DFT results

[MACE-MPA-0 (machine-learned potential)] Ca1 Cu2 Ga1 Y1 [Imm2] (remark: without LO-TO splitting): top zone-centre optical mode = 183 cm^-1
[PBEsol] Na3 O4 Pu1 [Fmmm] (remark: without LO-TO splitting): top zone-centre optical mode = 598 cm^-1
[PET-OMAD-S (machine-learned potential)] C1 Ge3 Si2 [Cm] (remark: without LO-TO splitting): top zone-centre optical mode = 606 cm^-1
[MACE-MPA-0 (machine-learned potential)] Al4 Fe1 Ti3 [P4/mmm] (remark: without LO-TO splitting): top zone-centre optical mode = 321 cm^-1
[PET-OMAD-S (machine-learned potential)] Nb3C2N [Immm] (remark: without LO-TO splitting): top zone-centre optical mode = 637 cm^-1
[PET-OMAD-S (machine-learned potential)] Ag1 Al3 In1 Ru2 [Amm2] (remark: without LO-TO splitting): top zone-centre optical mode = 399 cm^-1
[PET-OMat-S (machine-learned potential)] Ca1 In8 Rh2 Sr1 [Pmm2] (remark: without LO-TO splitting): top zone-centre optical mode = 236 cm^-1
[PET-OMAD-S (machine-learned potential)] AuSb2 (gold diantimonide) [Fm-3m] (remark: without LO-TO splitting): top zone-centre optical mode = 103 cm^-1
[MACE-MPA-0 (machine-learned potential)] Cr1 Ni3 [P63/mmc] (remark: not the ground state; without LO-TO splitting): top zone-centre optical mode = 265 cm^-1
[MACE-MPA-0 (machine-learned potential)] Ge1 Mg2 S4 [P-3m1] (remark: without LO-TO splitting): top zone-centre optical mode = 386 cm^-1
[r²SCAN] TiSn [P63/mmc] (remark: without LO-TO splitting): top zone-centre optical mode = 276 cm^-1
[PET-OMat-S (machine-learned potential)] Cr1 I6 Mg1 Rb1 [P312] (remark: without LO-TO splitting): top zone-centre optical mode = 232 cm^-1
[HSE06] Pd2 Si2 Sr1 [P4/nmm] (remark: without LO-TO splitting): top zone-centre optical mode = 286 cm^-1
[PBEsol] Ru6 Si5 Ti1 [Cmmm] (remark: without LO-TO splitting): top zone-centre optical mode = 460 cm^-1
[MACE-MPA-0 (machine-learned potential)] Lu3 N5 O2 Ta2 [I4/mmm] (remark: without LO-TO splitting): top zone-centre optical mode = 970 cm^-1
[MACE-MPA-0 (machine-learned potential)] Al4 As1 N2 Sb1 [P3m1] (remark: without LO-TO splitting): top zone-centre optical mode = 613 cm^-1
[MACE-MPA-0 (machine-learned potential)] O2 Y3 [R-3m] (remark: without LO-TO splitting): top zone-centre optical mode = 309 cm^-1
[PBEsol] Hf3 Pt5 [Pbam] (remark: without LO-TO splitting): top zone-centre optical mode = 179 cm^-1
[SevenNet-0 (machine-learned potential)] HfCrRuAl [F-43m] (remark: without LO-TO splitting): top zone-centre optical mode = 296 cm^-1
[PET-MAD-S 1.6 (machine-learned potential)] La2 Mg5 Si3 [P4mm] (remark: without LO-TO splitting): top zone-centre optical mode = 379 cm^-1
[PBEsol] In4 Ir2 Mn1 [R-3m] (remark: not the ground state; without LO-TO splitting): top zone-centre optical mode = 202 cm^-1
[PET-MAD-S 1.6+D3(BJ) (machine-learned potential)] F1 In1 Te1 [P-1] (remark: without LO-TO splitting): top zone-centre optical mode = 416 cm^-1
[PBEsol] Pb1 Ti3 [Pm-3m] (remark: without LO-TO splitting): top zone-centre optical mode = 241 cm^-1
[MACE-MPA-0 (machine-learned potential)] MoNi3Co2 [P-6m2] (remark: without LO-TO splitting): top zone-centre optical mode = 259 cm^-1